Simulation summary

Compound  Symmetry  Theory  Result
Fe2NiPt9  P4/mmm  r2SCAN  calculated bandgap energy 0.00 eV
monoclinic K2ScNpS4  P2/m  r²SCAN+rVV10  m(Sc) 0.05 μ_B; m(Np) 3.58 μ_B
rhombohedral PdAu2Sn3  R-3c  r2SCAN  N(EF) 0.33 per eV per atom
orthorhombic TlTiWO5F  Ima2  r2SCAN  DOS effective mass md* of the conduction band 2.4 m₀; effective conduction band density of states (300 K) 9.3e+19 per cm³; splitting between the lowest and second-lowest conduction bands 0.05 eV; hole effective mass 3.6 m₀; m*_DOS,h 14 m₀; effective density of states for holes at T = 300 K 1.3e+21 per cm³
Ta4AlSiC2  P-6m2  r2SCAN  ε2^inter(0.5 eV) 43; ε2^inter(0.75 eV) 43; ε2^inter(1 eV) 34; ε2^inter(1.25 eV) 26; ε2^inter(1.5 eV) 22; ε2^inter(2 eV) 23
monoclinic H2ICl2  C2/c  r²SCAN+rVV10  real relative permittivity (n² − k²) at 633 nm 1.9; Im(ε) at 633 nm 0.10
Y2Au6Al3  R-3c  r2SCAN  mean atoms-in-molecules (AIM) charge on Y 1.87 e; mean atoms-in-molecules (AIM) charge on Au -1.50 e; mean atoms-in-molecules (AIM) charge on Al 1.76 e
monoclinic In6IBr5  C2/m  r²SCAN+rVV10 shifted to the HSE06 gap  n (λ = 589 nm, E at 4° to a) 3.10; n (E ∥ b, λ = 589 nm) 3.13; principal refractive index at 589 nm (axis nearly normal to the ab plane) 3.27